Calculations on BiSF [Pnma, orthorhombic] with rev-vdW-DF2 yield an elastic Debye temperature of 259.2 K.